Simulation summary

Tm2Hf2O7 (Ama2) / r²SCAN (remark: 4f moments left out) / total magnetic moment per atom 0.00 μ_B/atom
TaRh₂B₂ (No. 152) / r²SCAN / total magnetic moment per atom 0.00 μ_B/atom
Sc₂Fe₂Br (No. 194) / r²SCAN (remark: the magnetic order is undecided) / total magnetic moment per atom 0.00 μ_B/atom
K₅(CN₂)₂Br (No. 139) / r²SCAN+rVV10 / total magnetic moment per atom 0.00 μ_B/atom
YPt (No. 194) / BEEF-vdW / total magnetic moment per atom 0.00 μ_B/atom
La3NiBi (Pnma) / r²SCAN / total magnetic moment per atom 0.00 μ_B/atom
NiPtP₆ (No. 12) / r²SCAN / total magnetic moment per atom 0.00 μ_B/atom
TiNb₃SiS₄ (No. 140) / r²SCAN (remark: the magnetic order is undecided) / total magnetic moment per atom 0.07 μ_B/atom
Ca₄Bi₉CdSbO₃₀ (No. 143) / HSEsol / total magnetic moment per atom 0.00 μ_B/atom
ordered Cd₀.₄Zn₀.₆Se₀.₆S₀.₄ (No. 4) / r²SCAN / total magnetic moment per atom 0.00 μ_B/atom
Nb₃Cu₂Ag₂ (No. 69) / r²SCAN / total magnetic moment per atom 0.00 μ_B/atom
Fe₅Sn₇ (No. 107) / r²SCAN / total magnetic moment per atom 0.00 μ_B/atom
Na6Pt2Te3 (P6/mmm) / r²SCAN+rVV10 / total magnetic moment per atom 0.00 μ_B/atom
BaZrN2 (P4/nmm) / GGA-PBEsol / total magnetic moment per atom 0.00 μ_B/atom
Ga4AsP3 (P-43m) / r²SCAN / total magnetic moment per atom 0.00 μ_B/atom
BaIrAs₂ (No. 11) / r²SCAN / total magnetic moment per atom 0.00 μ_B/atom
FeRh₂Zn (No. 139) / r²SCAN / total magnetic moment per atom 1.14 μ_B/atom
Ca₂HgPb₂SnAs₂Se₂ (No. 166) / r²SCAN+rVV10 / total magnetic moment per atom 0.00 μ_B/atom
NiRh₃ (No. 221) / r²SCAN / total magnetic moment per atom 0.67 μ_B/atom
NaLiBe₃O₄ (No. 2) / r²SCAN / total magnetic moment per atom 0.00 μ_B/atom
HfCo₄B₄ (No. 142) / r²SCAN (remark: the magnetic order is undecided) / total magnetic moment per atom 0.00 μ_B/atom
Th2CAs (I-42d) / r²SCAN+rVV10 / total magnetic moment per atom 0.00 μ_B/atom
CaBe2Ge2-type SmNi₂As₂ / r²SCAN (remark: 4f moments left out) / total magnetic moment per atom 0.00 μ_B/atom
YSb₃O₆ (No. 148) / HSE06 / total magnetic moment per atom 0.00 μ_B/atom